Computed values

We ran r2SCAN on the epsilon-Hf$_3$N$_2$ (01$\bar{1}$5) surface and found that its r²SCAN adsorption energy E$_{ads}$ of molecularly adsorbed H$_2$O is -0.87 eV.
We ran HSE06 on orthorhombic ordered Ge$_{0.1}$Si$_{0.9}$ (C222$_1$) and found that its calculated E$_g$^dir is 2.29 eV and its calculated band gap including spin-orbit coupling is 1.81 eV.
When monoclinic Cs$_2$Li$_3$CuTe$_3$ (C2/m) is calculated with HSE06+D3, the magnetic moment per atom is 0.00 Bohr magnetons per atom.
We ran r2SCAN on the monoclinic Sr$_7$Cu$_{16}$CdSi$_8$Se$_{32}$ (001) surface (C2) (remark: perhaps lowered by a distortion) and found that its surface energy is 0.49 J/m2.
When orthorhombic LiPt$_3$ (Cmmm) is calculated with r2SCAN, the magnetic moment per atom is 0.00 Bohr magnetons per atom.
We ran r2SCAN on orthorhombic KGaAs$_4$ (Pnma) and found that its magnetic moment per atom is 0.00 Bohr magnetons per atom.
We ran G0W0@r²SCAN (with r²SCAN's spin-orbit coupling added) on Cs2SeS (P21/c) and found that its minimum vertical band gap from one-shot GW with spin-orbit coupling is 3.87 eV and its calculated G₀W₀+SOC gap difference E$_g$(direct) − E$_g$(fundamental) is 0.15 eV.
When H$_{\mathrm{i}}$ in tetragonal ordered Cd$_{0.5}$Zn$_{0.5}$Te (I$\bar{4}$2d) is calculated with r²SCAN, against HSE06's band edges, the position of the defect's donor level below E$_{CBM}$ is 0.71 eV, the acceptor level above the VBM is 1.10 eV, the distance of the deepest charge transition level from the closer band edge is 0.71 eV and the H⁺ interstitial formation energy at the valence band edge is 1.09 eV.
We ran r2SCAN on the tetragonal ScFe$_2$Co$_4$Pt$_9$ (114) surface (P4/mmm) (remark: on (114), O next to Sc, H to Pt) and found that its r2SCAN final-state (FS) energy of H$_2$O split into neighbouring adsorbates is -1.28 eV.
When the tetragonal ThV$_2$SiCP (001) surface (P4/mmm) is calculated with r2SCAN, the surface energy is 1.29 J/m2.
We ran r2SCAN on neutral Vac$_{\mathrm{C}}$ in hexagonal V$_4$GaC$_3$ (P6$_3$/mmc) and found that its change in net magnetic moment per vacancy is 0.00 Bohr magnetons.
We ran r²SCAN+rVV10 on CdPt4S5 (I-4m2) and found that its shear elastic modulus is 25 GPa and its Young's modulus is 70 GPa.
We ran r2SCAN on a neutral Zn vacancy in BeZnSi2As4 (I-42m) (Zn-rich) and found that its defect formation enthalpy ΔH$_f$ is 2.50 eV.
When triclinic Ca$_2$PbTiSi$_2$O$_{10}$ (P$\bar{1}$) is calculated with r2SCAN, the shear elastic modulus is 66 GPa and the Young's modulus is 169 GPa.
When orthorhombic KIn$_2$ (Imma) is calculated with r²SCAN+rVV10, the volume is 31.1 Å3/atom.
We ran r2SCAN on LiTi16Ta5C14O9 (P1) and found that its shear elastic modulus is 174 GPa and its Young's modulus is 422 GPa.